Computed values

With r²SCAN, we obtain for the Th6Mn23-type Zr6Fe23(100) surface in Fm-3m a surface energy of 2.2 J/m^2.
Calculations on the (141) surface of Na2SiN2 in Ibam with r²SCAN yield a surface energy of 0.9 J/m^2.